isolated MgO(100) slab of 8 cation planes built from the B1 (Fm-3m) phase, 2×2 cell, with 1 × (3 O replaced by 2 N) on each face per 35 Å² cell by r²SCAN on r²SCAN+rVV10 geometries (remark: not checked against measurements) => γ_surf (mean of both faces, relative to the crystal and free NH3 and H2O at 0 K) 5.28 J/m^2, energy relative to the bulk rock salt (Fm-3m) phase and free NH3 and H2O at 0 K 722.2 meV per cation, reaction energy per 3 O replaced by 2 N in the bare film, consuming NH3 and releasing H2O (negative if favorable) 9.154 eV, abs(E_vac(top face) − E_vac(bottom face)) 0.01 eV
β-Ga2O3 film (C2/m phase, (100) orientation, free-standing, 6 cation layers), orientation referred to a 12.2 Å × 3.0 Å × 5.8 Å cell, 2×1 periodic cell, after adsorption of 2 H2O per 35 Å² on each face by r²SCAN on r²SCAN+rVV10 geometries (remark: the same calculation in r2SCAN+rVV10 missed its lab check) => γ_surf (mean of both faces, relative to the crystal and free H2O at 0 K) 0.04 J/m^2, ΔE_ads per H2O vs. the bare slab (exothermic if negative) -0.703 eV
substrate-free HfO2 film with a thickness of 4 cation layers, cut parallel to the (010) plane of the polar Pca21 crystal, bare slab, polar direction along c by HSE06 on r²SCAN+rVV10 geometries (remark: not checked against measurements; it may have no barrier to the lower form; only metastable) => γ_surf (mean of both faces) 1.91 J/m^2, total energy relative to the bulk m-phase (P21/c) 857.5 meV per cation, abs(E_vac(top face) − E_vac(bottom face)) 0.00 eV
free-standing (100) slab of antipolar orthorhombic (Pbca) Hf0.5Zr0.5O2 with 6 cation layers, indexed with a = 10.0 Å, b = 5.2 Å, c = 5.1 Å, alternating Hf/Zr layers, coverage of 4 H2O per 27 Å² surface cell on each side by LDA on r²SCAN+rVV10 geometries (remark: the same calculation in r2SCAN+rVV10 missed its lab check) => γ_surf (mean of both faces, relative to the crystal and free H2O at 0 K) -1.79 J/m^2, ΔE_ads per H2O vs. the bare slab (exothermic if negative) -1.590 eV